DFT results

| crystal | symmetry | system | functional | remark | result |
|---|---|---|---|---|---|
| Sn3NO4F3 | R3 | - | WC | doubtful | me* 2.22 mₑ |
| RuPdSi2 | Fm-3m | lattice parameters set to RuPdGa2 values | SCAN | - | N(E) within ~0.2 eV of EF 0.879 states/eV per atom; mean Fermi velocity ⟨vF⟩ 3.962 10⁵ m/s |
| AgAlGeS4 | I-4 | - | DD-r2SCANH | - | calculated bandgap energy 4.0 eV |
| WIr | P4/mmm | - | OFR2 | - | N(E) within ~0.2 eV of EF 0.443 states/eV per atom; mean Fermi velocity ⟨vF⟩ 7.652 10⁵ m/s |
| BaCoNiSb2 | I-4m2 | - | SevenNet-0 (machine-learned potential) | - | enthalpy of formation -0.5 eV/atom |
| LiFeHf2O6 | R3 | - | vdW-DF-cx+U | - | magnetic moment per atom 0.5 μB/atom |
| CaScLi2Ga2 | P-3m1 | under biaxial strain of +4.5% in the (0001) plane, other dimensions fixed | PET-OMat-S (machine-learned potential) | without LO-TO splitting | highest optical phonon frequency at Γ 327 cm⁻¹ |
| BiSeCl (bismuth selenochloride) | P6_3mc | lattice parameters set to BiSeBr values | SCAN+rVV10 | - | calculated smallest valence-to-conduction band gap at the same k-point 1.611 eV |